Calculated properties

| crystal | system | functional | remark | result |
|---|---|---|---|---|
| gas-phase reaction HCOOH → H2O + CO | - | PBE0-D3(BJ) | not checked against measurements | enthalpy of reaction at 298 K 65.6 kJ/mol; ΔS_rxn (298 K, 1 bar) 138 J/(mol K) |
| the gas-phase reaction MoO2Br2 + SiH3OSiOSiH3 → MoO2(SiBr(OSiH3)2)Br | second reactant: a molecular model of a twofold Si, which is a silylene; surface modeled: silica | ωB97M-V//ωB97X-D3(BJ) | not checked against measurements; a species has a lower, rearranged form | ΔH_rxn at 298 K -117.5 kJ/mol; ΔG_rxn (100 °C, 1 bar) -51.9 kJ/mol; ΔG_rxn (200 °C, 1 bar) -32.7 kJ/mol; ΔG_rxn (300 °C, 1 bar) -13.4 kJ/mol; ΔG_rxn (400 °C, 1 bar) 5.9 kJ/mol |
| gas-phase reaction GeH3(NHtBu) → GeH2 + tBuNH2 | - | CCSD(T)//PBE0-D3(BJ) | not checked against measurements | enthalpy of reaction at 298 K 147.1 kJ/mol |
| gas-phase reaction BH2OC(CH3)(CHC(CH3)(O)) → CH3C(O)CHCCH2 + BH2OH | - | rev-vdW-DF2//PBE0-D3(BJ) | not checked against measurements | enthalpy of reaction at 298 K 205.4 kJ/mol |